First-principles data

Task: estimate the r²SCAN result for the tetragonal VZrGe(101) surface in I4/mmm, #139 (terminated by Zr over Ge).
Answer: work function φ 3.13 eV